Compound, Symmetry, System, Method, Remark, Result, expt.
3R-NbS2, -, "two-dimensional crystal, 3 layers", r²SCAN, -, density of states N(E) averaged over approximately E_F ± 0.2 eV 0.827 states/eV per atom, -
MnVP2, Pmn21, "(010) surface plane, 10.6 Å film", GGA-PBEsol, doubtful, work function φ 4.85 eV, -
TaWSe4, P-6m2, "Sb substituting for Se (next to 3 W), under +0.5% of biaxial strain in the (0001) plane, 1 in 16", SevenNet-l3i5 (machine-learned potential), doubtful: it includes the strain energy of another functional's geometry, ΔE_sub 1.54 eV, -
Au3Cd2, C2/m, "(001) surface plane, 4.7 Å film", revPBE, -, work function φ 4.05 eV, -
WMoSe4, P-6m2, "neutral V_Mo center, under +0.75% of biaxial strain in the (0001) plane, 24-atom cell, from the pure elements", optB88-vdW, doubtful: it includes the strain energy of another functional's geometry, E_f 4.76 eV, -
GaAs, R-3m, "(0001) surface plane, 6.7 Å film", WC, -, E_vac − E_CBM 4.07 eV, GaAs (F-43m): electron affinity 4.07 eV (300 K)
Zn3SeTe2, P3m1, -, PBE+SOC, -, electron effective mass 0.08 m_0, -
alpha-Ta2C, P-3m1, "(10-10) surface plane, 8.0 Å film", GGA-PBEsol, -, work function φ 3.76 eV, -
K2Au2GeSe4, Fddd, "(010) surface, 14.0 Å film", DFT-LDA, doubtful: it includes the strain energy of another functional's geometry, surface energy 0.26 J m-2, -
GeSiO4, Cmmm, -, r²SCAN, -, volume per atom 8.5 Å3/atom, -
wurtzite InAs, P63mc, "(10-10) surface plane, 3.7 Å film", PET-MAD-S 1.6 (machine-learned potential), -, surface energy 0.43 J m-2, "InAs (F-43m): surface energy 0.43 J/m² (single crystal, (110) face, indentation)"
CdAs, -, "(010) surface slab, about 8 Å thick, with Bi for the outermost As", GGA-PBEsol, -, mean nearest-neighbour distance 2.698 angstrom; thickness between the outermost atoms 6.782 angstrom; shortest interatomic distance between a substituted site and the remainder of the film 2.788 angstrom, -